Calculated properties

Task: estimate the DFT-r2SCAN result for the (100) surface of Y2InSn2 in P4/mbm (15.4 Å film) (remark: doubtful).
Answer: electronic density of states near the Fermi level (within about 0.2 eV) 0.420 states/eV per atom

Q: What does DFT-PBEsol give for La5Ga2(001) surface in C2/c, monoclinic (8.7 Å thick film)?
A: The vacuum work function is 2.81 eV.

Task: estimate the DFT-r2SCAN result for IrNi5 in Amm2, orthorhombic.
Answer: a 4.106 angstrom, cell parameter along the b axis 2.554 angstrom and unit-cell edge length c 12.99 angstrom

Q: What does MACE-MPA-0 (machine-learned potential) give for Zr8Ga2BC in P422, tetragonal?
A: The bulk modulus B is 102 GPa.

Q: What does DFT-PBEsol give for a (010) film of Ce2Ru2Al (thickness of about 10 Å, with substitution of the outermost Ce by Lu)?
A: The calculated band gap is 0.00 eV.

Task: estimate the r2SCAN+SOC result for a neutral missing Pt atom (V_Pt) (site 2 of 2) in Ba2Pt3 in C2/c, monoclinic (30 atoms/cell).
Answer: electronic density of states near the Fermi level (within about 0.4 eV) 0.368 states/eV per atom

Task: estimate the DFT (LDA) result for a (110) film of YInBi2 (thickness of about 9 Å, with substitution of the outermost Y by Sc) (remark: doubtful).
Answer: electronic density of states near the Fermi level (within about 0.2 eV) 0.592 states/eV per atom

Q: What does r2SCAN+SOC give for SrScSb(100) surface in P4/nmm, tetragonal (4.5 Å thick film)?
A: The E_vac − E_CBM is 2.79 eV.